First-principles data

the reaction Ru(tmm)(CO)3* → Ru(CO)3* + tmm* on Ru(0001) precovered with 3.8 NH per nm² (1.59 nm² cell, tmm: trimethylenemethane) was studied in harmonic transition-state theory on optB88-vdW//rev-vdW-DF2 (remark: the same calculation in rev-vdW-DF2 missed its lab check on clean surfaces' barriers; an adsorbed state may be short-lived; the barrier may be too high, as the path starts above the reactants' lowest state; DFT didn't follow the whole path; may be too fast, as any rise to the separated fragments isn't counted), where its log10 of the forward rate constant in s⁻¹ at 200 °C equals 4.2, its log10 of the forward rate constant in s⁻¹ at 300 °C equals 5.8 and its log10 of the forward rate constant in s⁻¹ at 400 °C equals 6.9.

MoOCl₄* → MoOCl₃* + Cl* on Mo(110) precovered with 3.6 C₂H₅/nm² (1.12 nm² surface supercell) was studied in harmonic transition-state theory on optB88-vdW//rev-vdW-DF2 (remark: the same calculation in rev-vdW-DF2 missed its lab check on clean surfaces' barriers; the layer rearranges into a higher form than its reference, and a lower one may exist; an adsorbed state may be short-lived; it may split as it lands; may be too fast, as any rise to the separated fragments isn't counted), where its log10 of the forward rate constant in s⁻¹ at 200 °C equals 12.1, its log10 of the forward rate constant in s⁻¹ at 300 °C equals 12.2 and its log10 of the forward rate constant in s⁻¹ at 400 °C equals 12.3.

Within harmonic transition-state theory on rev-vdW-DF2, the surface reaction RhF_ad → Rh_ad + F_ad on I/Rh(111) (I precoverage 4.0 atoms nm⁻²) (1.01 nm² surface supercell) (remark: this method missed its lab check on clean surfaces' barriers; the saddle has no imaginary mode on a rigid slab) is found to have a log10 of the forward rate constant in s⁻¹ at 200 °C of 7.0, a log10 of the forward rate constant in s⁻¹ at 300 °C of 7.9, a log10 of the forward rate constant in s⁻¹ at 400 °C of 8.5 and a 300 °C reverse rate constant per site at unit coverages, log10(k/s⁻¹) of 10.1.

Within harmonic transition-state theory on RPBE//rev-vdW-DF2, the reaction CHC* → CH* + C* on Co/Si-terminated CoSi2(110) is found to have a log10 of the forward rate constant in s⁻¹ at 200 °C of -5.7, a log10 of the forward rate constant in s⁻¹ at 300 °C of -2.5, a log10 of the forward rate constant in s⁻¹ at 400 °C of -0.2 and a 300 °C reverse rate constant per site at unit coverages, log10(k/s⁻¹) of -1.5.

Within harmonic transition-state theory on rev-vdW-DF2, C₂H₅_ads → CH₃CH_ads + H_ads on aluminum-terminated Al₃Ta(110) (remark: this method missed its lab check on barriers) is found to have a log10 of the forward rate constant in s⁻¹ at 200 °C of -2.9, a log10 of the forward rate constant in s⁻¹ at 300 °C of -0.2, a log10 of the forward rate constant in s⁻¹ at 400 °C of 1.6 and a 300 °C reverse rate constant per site at unit coverages, log10(k/s⁻¹) of 4.6.

the reaction Ir(cyclo[CCHCHCHCH])(cod)* → Ir(cod)* + cyclo[CCHCHCHCH]* on Ir(211) (cod: 1,5-cyclooctadiene) was studied in harmonic transition-state theory on RPBE//rev-vdW-DF2 (remark: no saddle, and the path may rise further), where its log10 of the forward rate constant in s⁻¹ at 200 °C equals 7.6, its log10 of the forward rate constant in s⁻¹ at 300 °C equals 8.5, its log10 of the forward rate constant in s⁻¹ at 400 °C equals 9.1 and its 300 °C reverse rate constant per site at unit coverages, log10(k/s⁻¹) equals 6.1.

Within harmonic transition-state theory on RPBE//rev-vdW-DF2, the reaction Co(acac)3* + H* → Co(acac)2* + Hacac* on Co/Si-terminated CoSi(100) (Hacac: acetylacetone (enol), acac: acetylacetonate) (remark: the saddle is only one stage's, and another may be higher; DFT didn't follow the whole path) is found to have a log10 of the forward rate coefficient in s⁻¹ per surface site at 200 °C, for unit coverages of the reactants of 3.0, a log10 of the forward rate coefficient in s⁻¹ per surface site at 300 °C, for unit coverages of the reactants of 4.8, a log10 of the forward rate coefficient in s⁻¹ per surface site at 400 °C, for unit coverages of the reactants of 6.1 and a 300 °C reverse rate constant per site at unit coverages, log10(k/s⁻¹) of -3.0.

Within harmonic transition-state theory on rev-vdW-DF2, the reaction Ni(tmeda)* → Ni(CH3N(CH3)CH2CHN(CH3)CH3)* + H* on Al/Ni-terminated NiAl(110) (tmeda: tetramethylethylenediamine) (remark: this method missed its lab check on barriers; the barrier may be too low, as DFT didn't follow the whole path) is found to have a log10 of the forward rate constant in s⁻¹ at 200 °C of 3.0, a log10 of the forward rate constant in s⁻¹ at 300 °C of 4.9, a log10 of the forward rate constant in s⁻¹ at 400 °C of 6.2 and a 300 °C reverse rate constant per site at unit coverages, log10(k/s⁻¹) of 6.7.